r²SCAN predicts that an O atom (bonded to 1 Ga and 3 Zn; 3.39 Å from the defect) at interstitial H (charge -1; as H on metal; nearest metals Zn at 1.6 Å, Zn at 1.7 Å, Ga at 2.7 Å, In at 2.9 Å and In at 3.3 Å) in amorphous InGaZnO4 cooled from the melt at 3 K/ps (remark: not checked against measurements; a learned potential made the glass; usually not the lowest form at this charge; without the cell's charged background, about 0.2 eV higher per unit of positive charge; with the core hole its sign may differ) has an initial-state O 1s core-level binding energy shift relative to the O average in the defect-free film of 0.23 eV and a defect-induced initial-state shift in the O 1s binding energy of the same atom of 0.02 eV.